Calculated properties

compound & symmetry & method & result \\
\hline
hexagonal SrPd₃In₂ & P6₃/mmc & r2SCAN meta-GGA & In quadrupolar coupling constant CQ (absolute value) 188 MHz; highest-frequency In NQR line 31.3 MHz \\
tetragonal Rb₃RuOF₅ & I4mm & r2SCAN meta-GGA & O quadrupolar coupling constant CQ (absolute value) 2.59 MHz; highest-frequency O NQR line 0.776 MHz \\
tetragonal La₂MnPd₄Ge₃ & P4̄m2 & r2SCAN meta-GGA & Mn quadrupolar coupling constant CQ (absolute value) 29.3 MHz; highest-frequency Mn NQR line 8.78 MHz \\
triclinic C₇H₇Cl₂NO₂S & P1̄ & r2SCAN+rVV10 & S quadrupolar coupling constant CQ (absolute value) 7.70 MHz; highest-frequency S NQR line 3.94 MHz \\